{"compound": "Pb₃Ge₁₃", "space_group": "P3m1", "system": "at 2 gigapascals", "method": "PBE", "volume [Å3/atom]": 26.2}